We ran r²SCAN+rVV10 on KInTe2 (space group I4/mcm) (elements: metals) and found that its energy of the cheapest swap of two unlike atoms is 2.88 eV. We ran r²SCAN+U on Mn$_{3}$In$_{3}$SnSbO$_{12}$ (space group R3) (elements: metals) and found that its energy of the cheapest swap of two unlike atoms is 0.08 eV. When CsPd$_{2}$Te$_{3}$ (space group R-3m) (elements: metals) is calculated with r²SCAN+rVV10, the energy of the cheapest swap of two unlike atoms is 2.55 eV. We ran r²SCAN on ThNi$_{5}$ (space group P6/mmm) (elements: metals) (remark: another defect is cheaper) and found that its energy of the cheapest swap of two unlike atoms is 6.45 eV.